Task: estimate the DD-RSH-CAM result for ordered Si<sub>0.5</sub>Ge<sub>0.5</sub>O<sub>2</sub> [No. 9].
Answer: theoretical band gap 10.02 eV

Task: estimate the HSE03+SOC result for Sc2SiTe [R-3m].
Answer: theoretical band gap 0.00 eV

Q: What does PBE0+SOC give for Sr<sub>6</sub>SSe<sub>3</sub>Te<sub>2</sub> [No. 12] (lattice parameters set to Ba<sub>6</sub>SSe<sub>3</sub>Te<sub>2</sub> values)?
A: The theoretical band gap is 3.33 eV.

Q: What does GGA-PBEsol give for CdEu<sub>4</sub>Ba [No. 123] (lattice parameters set to BaEu<sub>4</sub>Y values)?
A: The theoretical band gap is 0.00 eV.

Q: What does evGW@r²SCAN give for tetragonal scheelite BiVO4 [I41/a] (-2% biaxial strain in the (001) plane)?
A: The theoretical band gap is 4.12 eV.

Task: estimate the GGA-PBEsol result for Ga<sub>2</sub>PtNi<sub>3</sub>Ca<sub>4</sub> [No. 8].
Answer: theoretical band gap 0.00 eV

Q: What does DD-r²SCANH give for Al<sub>2</sub>O<sub>3</sub> [No. 194] (at 8 GPa)?
A: The theoretical band gap is 8.38 eV.
Experiment gives Al2O3 (phase not stated) at ambient pressure a band gap of 8.8 eV (approximate).

Q: What does mTASK give for ScGe<sub>2</sub>TaO<sub>8</sub> [No. 119]?
A: The theoretical band gap is 5.24 eV.